{"formula": "KBiTe2(210) surface", "sg": "Fd-3m, no. 227", "xc": "r2SCAN meta-GGA", "surface energy [J/m2]": 0.25}
{"formula": "NaSc2S3(0001) surface", "sg": "P63/mmc, no. 194", "xc": "r2SCAN meta-GGA", "surface energy [J/m2]": 0.64}
{"formula": "Ca2PbSnTe4", "sg": "P4/mmm", "case": "(110) surface", "xc": "r2SCAN+rVV10", "surface energy [J/m2]": 0.54}
{"formula": "TiMo5HTe8", "sg": "P31", "case": "(20-21) surface", "xc": "r2SCAN meta-GGA", "surface energy [J/m2]": 0.42}
{"formula": "Zn12Sn5Si7N24", "sg": "P1", "case": "(3-11) surface", "xc": "r2SCAN meta-GGA", "remark": "may be polar", "surface energy [J/m2]": 1.90}
{"formula": "NiInSb2(112) surface", "sg": "I-42d, no. 122", "case": "treated as non-magnetic", "xc": "r2SCAN+rVV10", "surface energy [J/m2]": 0.40}
{"formula": "Ca2SiS4(201) surface", "sg": "Pnma, no. 62", "xc": "r2SCAN meta-GGA", "remark": "perhaps lowered by a distortion", "surface energy [J/m2]": 0.58}
{"formula": "GdCuCd7Zn7Te8Se8", "sg": "Cm", "case": "(010) surface", "xc": "r2SCAN+rVV10", "surface energy [J/m2]": 0.55}